First-principles data

gaseous Ta(SH)2⁻, triplet, anion of: bis(sulfanyl)tantalum
functional: ωB97X-D3(BJ)
remark: a ground state's spin is unsure
distance between the central Ta atom and a coordinating S atom: 2.379 Å
bond angle ∠(S–Ta–S): 164 °